First-principles data

delafossite InCuO2 (space group R-3m); AM05; G_Hill: 31.76 GPa; E_Hill: 87.91 GPa; isotropic Poisson ratio (VRH): 0.384; polycrystalline P-wave velocity: 5.186 km s⁻¹; aggregate shear-wave velocity VS: 2.250 km s⁻¹; θD from elastic constants: 314.5 K
RhCr(1 0 0) surface (space group Cmmm), slab thickness = 5.7 Å; r2SCAN+rVV10; DOS within ~0.2 eV of EF: 1.083 states/eV per atom
AlVO4 (space group F-43m); PBEsol; elastic stiffness c44: 31.69 GPa; isotropic Poisson ratio (VRH): 0.393
Al2Nb2Ti3(0001) surface (space group R-3m), slab thickness = 13.3 Å; HSE06; DOS within ~0.2 eV of EF: 0.819 states/eV per atom